optB88-vdW predicts that TiCrIr6 (P-6m2) has an average DOS within approximately ±0.4 eV of the Fermi level of 0.638 states/eV per atom.

HSEsol gives a substitutional As impurity at the Se site (As_Se) (site 2 of 4) in Ta3RuSe8 (Cm) (1 out of 16) an average DOS within approximately ±0.4 eV of the Fermi level of 0.310 states/eV per atom.